r2SCAN gives Zn3InGaO6 (R3m) a density of 6.13 g/cm³, an energy above competing phases of 14 meV/atom and a cohesive energy of 4.22 eV/atom.
r2SCAN gives the (100) surface of LiMg3Hg (Cmcm) a surface energy of 0.78 J/m2.
r2SCAN gives Hf4C3 (C2/m) (wavelength: 633, thickness: 10) a least plasma energy over polarisations of 3.09 eV, a ratio of the second-greatest to the greatest of the three principal plasma energies of 0.81, a reflectance at 633 nm of 43 %, a plasmonic quality −ε1/ε2 at 633 nm of 0.00, a lightness L* of 70 and a redness a* of 1.
r²SCAN+rVV10 gives GeSbS (No. 2) a lattice thermal conductivity in its best direction at 300 K by the Boltzmann equation in r2SCAN of 8.38 W/(m K).